compound & case & method & remark & decadic logarithm of the gas permeability coefficient in mol·m⁻¹·s⁻¹·Pa⁻¹ for that cell at infinite dilution and 25 °C & decadic logarithm of the gas permeability coefficient in mol·m⁻¹·s⁻¹·Pa⁻¹ for that cell at infinite dilution and 200 °C & decadic logarithm of the gas permeability coefficient in mol·m⁻¹·s⁻¹·Pa⁻¹ for that cell at infinite dilution and 400 °C & decadic logarithm of the gas permeability coefficient in mol·m⁻¹·s⁻¹·Pa⁻¹ for that cell at infinite dilution and 900 °C \\
\hline
reduced-density amorphous SiO2 & one He atom, at one supercell's bottleneck, ringed by 9 Si and 9 O atoms and centred 2.69 Å from the nearest atom of the empty host, with a closest He–O contact of 2.71 Å & transition-state theory on r²SCAN+rVV10 & not checked against measurements; the glass is a bond-switching model; may be far too high, as there is hardly a barrier; uncertain by an order of magnitude or more; a real film may be far more permeable & -12.7 & -12.5 & -12.4 & -12.3 \\